B3LYP-D4/C-PCM run on first transition state in the aqueous oxidation of the Si-As bond of SiH2(OH)-AsH2 (a cluster model of arsenic-doped silicon) by H2SO5, 3 further explicit waters, etchant at 1 mol/L, its parts already together, multistep oxidation; at this point: As-O forms and O-O breaks finished: Si-As distance (bond to the leaving group) = 2.377 Å, magnitude of the imaginary frequency = 530 cm-1